With transition-state theory on optB88-vdW//r²SCAN+rVV10, we obtain for the reaction [C4H10O3P]H* + HfCl4 → [C4H10O3P]HfCl3* + HCl at a full inhibitor layer of butylphosphonic acid (bound by BuPO3H2 → PC4H10O3* + ½ H2; 5.7 per nm²) on pristine Ru(0001) (10 Pa gas pressure, 1.57 nm² cell) (remark: not checked against measurements; a higher saddle may lie on the way; an unconfirmed saddle; the reference layer relaxed to a lower form; with estimated vibrations) a kB T² d ln k/dT for the reaction from the adsorbed state at 250 °C of 1.36 eV, a lg(k/s⁻¹) for the reaction starting from the adsorbed state, 250 °C of -1.1 and a log10 of the reaction probability per surface collision at 250 °C of -15.7.